First-principles data

Within PET-MAD-S 1.6 (machine-learned potential), a selenium atom occupying a sulfur lattice site (Se_S) (1-fold site) in PbN2S2 (P212121) (sublattice concentration 1/16) (remark: doubtful: it includes the strain energy of another functional's geometry) is found to have a substitutional energy of 0.21 eV.
A sheet of Sn2ZrF8 (C2/m) (2 layers) was studied in rVV10 (remark: doubtful), where its electron effective mass m* equals 2.00 mₑ.
The (010) face of Gd2OS2 (P21/c) (10.4 Å thick film) was studied in GGA-PBEsol, where its IP equals 5.61 eV.
An aluminum atom occupying a zinc lattice site (Al_Zn) (site 2 of 4) in ordered Cd0.125Hg0.375Zn0.5S (P3m1) (sublattice concentration 1/12) was studied in r²SCAN, where its substitutional energy equals 0.45 eV.
Within HSE, a neutral missing selenium atom (V_Se) (site 2 of 2) in CsAg3Se2 (C2/m) (36-atom supercell) is found to have a calculated largest gap near EF of 1.528 eV and a calculated gap between the highest occupied and lowest unoccupied levels of 1.528 eV.
Neutral antisite titanium on the niobium sublattice (Ti_Nb) (4-fold site) in ZnTiNb2O8 (P2) (24-atom supercell, referenced to the pure elements) was studied in GGA-PBEsol (remark: doubtful: the cell's symmetry or starting geometry may have kept it from a lower structure), where its E_f equals 1.34 eV.
SrCuInSe3 (P21/m) was studied in PET-MAD-S 1.6+D3(BJ) (machine-learned potential), where its G_VRH equals 27.51 GPa, its E_VRH equals 70.13 GPa, its Poisson's ratio from the Hill-averaged bulk and shear moduli equals 0.275, its longitudinal sound velocity vl (polycrystalline) equals 3.903 km/s, its transverse sound velocity vt of the polycrystalline aggregate equals 2.175 km/s and its θD from elastic constants equals 250.2 K.
Within HSEsol, the (111) face of Fe3As (Pm-3m) (8.3 Å thick film) is found to have a net magnetization of 2.17 μ_B/atom.
Within HSE, the (010) surface of BiIn3S6 (P21/m) (3.9 Å film) is found to have a calculated VBM–CBM gap of 2.84 eV.
Within HSE, a neutral missing barium atom (V_Ba) (13-fold site) in Ba2S (P4/nmm) (in the sulfur-rich limit, using a cell of 24 atoms) (remark: doubtful: it includes the strain energy of another functional's geometry) is found to have an E_f of -0.99 eV.
Within r²SCAN, the (10-10) face of ScMnGe (P-62m) (5.6 Å thick film) is found to have an electronic DOS in a window of about ±0.2 eV centered on the Fermi energy of 0.704 states/eV per atom, a spin polarization near the Fermi level of -7.58 % and a maximum local spin moment of 4.170 Bohr magnetons.
Within BEEF-vdW, the (010) face of CaPtAl (Pbcm) (3.8 Å thick film) (remark: doubtful: it includes the strain energy of another functional's geometry) is found to have an E_surf of 1.18 J/m².
Within r²SCAN, a sulfur atom occupying a carbon lattice site (S_C) (next to 4 Si) in ordered Ge0.5Si2.5C (P3m1) (sublattice concentration 1/8) (remark: doubtful: the cell, or its vacuum, may be too small for this result) is found to have a substitutional energy of -0.75 eV.
The (010) face of ordered Cd0.75Zn0.25Se0.75Te0.25 (Cm) (8.6 Å thick film) was studied in GGA-PBEsol, where its calculated VBM–CBM gap equals 1.59 eV.
A tantalum atom occupying a zirconium lattice site (Ta_Zr) in Zr2Ti3Ir (R-3m) (sublattice concentration 1/8) was studied in SevenNet-0 (machine-learned potential), where its substitutional energy equals 0.38 eV.
Within HSE, the (101) face of Sr8Ag (I4/mmm) (8.4 Å thick film) is found to have a calculated VBM–CBM gap of 0.00 eV.